Calculated properties

r2SCAN+rVV10 predicts that C$_4$H$_{16}$CaCl$_2$N$_8$O$_4$ (P2$_1$/c) has a nearest neighbours (N–H) of 1.01 Å, a nearest neighbours (C–O) of 1.26 Å, a nearest neighbours (Ca–O) of 2.29 Å and a nearest neighbours (H–Cl) of 2.37 Å. r2SCAN predicts that Fe5GaAl2 (I4/mmm) has a nearest neighbours (Fe–Al) of 2.54 Å, a nearest neighbours (Fe–Fe) of 2.54 Å and a nearest neighbours (Fe–Ga) of 2.54 Å. r2SCAN predicts that Au$_3$CuSr$_2$Ge$_4$ (P$\bar{4}$m2) has a nearest neighbours (Au–Ge) of 2.56 Å, a nearest neighbours (Cu–Ge) of 2.58 Å and a nearest neighbours (Sr–Ge) of 3.36 Å. r2SCAN+rVV10 gives Cs2SnTe4 (Pnma) a nearest neighbours (Sn–Te) of 2.73 Å and a nearest neighbours (Cs–Te) of 3.86 Å. r2SCAN gives GaPt$_2$La (Pnma) a nearest neighbours (Pt–Ga) of 2.48 Å and a nearest neighbours (La–Pt) of 3.06 Å. r2SCAN predicts that SnRuY (Pnma) has a nearest neighbours (Ru–Sn) of 2.69 Å and a nearest neighbours (Y–Ru) of 2.91 Å. r2SCAN gives Ni$_2$ScSi$_2$ (P4/nmm) a nearest neighbours (Ni–Si) of 2.22 Å and a nearest neighbours (Sc–Si) of 2.89 Å. r2SCAN gives BiAu$_4$Pd$_4$ (I4/mmm) a nearest neighbours (Pd–Pd) of 2.85 Å, a nearest neighbours (Au–Au) of 2.86 Å and a nearest neighbours (Pd–Bi) of 2.90 Å. r2SCAN+rVV10 gives Am$_2$TlI$_6$ (P$\bar{3}$1m) a nearest neighbours (Am–I) of 3.15 Å and a nearest neighbours (Tl–I) of 3.44 Å. r2SCAN+rVV10 gives In2S3 (P61) a nearest neighbours (In–S) of 2.45 Å. r2SCAN gives Ag$_2$Pd$_5$Y (I4/mmm) a nearest neighbours (Pd–Ag) of 2.81 Å, a nearest neighbours (Pd–Pd) of 2.87 Å and a nearest neighbours (Y–Pd) of 2.87 Å. r2SCAN gives Pb$_4$AgCs$_3$ (Pmmn) a nearest neighbours (Ag–Pb) of 2.95 Å and a nearest neighbours (Cs–Ag) of 3.72 Å. r2SCAN gives ZrNbAg2Ge4 (P4mm) a nearest neighbours (Ag–Ag) of 2.68 Å, a nearest neighbours (Ge–Ge) of 2.68 Å, a nearest neighbours (Ag–Ge) of 2.74 Å, a nearest neighbours (Nb–Ge) of 2.78 Å and a nearest neighbours (Zr–Ge) of 2.79 Å. r2SCAN predicts that YCu2Al4 (Pnma) has a nearest neighbours (Cu–Al) of 2.45 Å and a nearest neighbours (Y–Al) of 2.97 Å. r2SCAN gives Rb2BO2(OH) (Pnma) a nearest neighbours (H–O) of 1.00 Å, a nearest neighbours (B–O) of 1.35 Å and a nearest neighbours (Rb–O) of 2.72 Å. r2SCAN gives Cs4RbF5 (I4/m) a nearest neighbours (Rb–F) of 2.85 Å and a nearest neighbours (Cs–F) of 2.95 Å. r2SCAN+U+rVV10 gives UCrTl$_2$Cl$_8$ (P$\bar{1}$) a nearest neighbours (Cr–Cl) of 2.35 Å, a nearest neighbours (U–Cl) of 2.58 Å and a nearest neighbours (Tl–Cl) of 3.03 Å. r2SCAN+rVV10 gives UDy$_2$Cs$_2$S$_6$ (C2/m) a nearest neighbours (U–S) of 2.71 Å, a nearest neighbours (Dy–S) of 2.74 Å and a nearest neighbours (Cs–S) of 3.49 Å. r2SCAN gives RhRuHfSc (P4mm) a nearest neighbours (Hf–Ru) of 2.76 Å, a nearest neighbours (Hf–Rh) of 2.80 Å and a nearest neighbours (Sc–Ru) of 2.80 Å. r2SCAN predicts that Ni$_3$Sb$_2$Te$_2$ (C2/m) has a nearest neighbours (Ni–Te) of 2.55 Å and a nearest neighbours (Ni–Sb) of 2.60 Å. r2SCAN gives BiSrO$_3$ (C2/c) a nearest neighbours (Bi–O) of 2.11 Å and a nearest neighbours (Sr–O) of 2.51 Å. r2SCAN+rVV10 gives C$_4$H$_3$CuI$_2$N$_2$ (P2$_1$2$_1$2$_1$) a nearest neighbours (C–H) of 1.08 Å, a nearest neighbours (C–N) of 1.32 Å, a nearest neighbours (Cu–N) of 2.01 Å, a nearest neighbours (C–I) of 2.11 Å and a nearest neighbours (Cu–I) of 2.58 Å. r2SCAN+rVV10 predicts that PuKCs$_2$Br$_6$ (Fm$\bar{3}$m) has a nearest neighbours (Pu–Br) of 2.84 Å, a nearest neighbours (K–Br) of 3.05 Å and a nearest neighbours (Cs–Br) of 4.17 Å. r2SCAN predicts that EuKFr$_2$F$_6$ (Fm$\bar{3}$m) has a nearest neighbours (Eu–F) of 2.22 Å, a nearest neighbours (K–F) of 2.57 Å and a nearest neighbours (Fr–F) of 3.40 Å.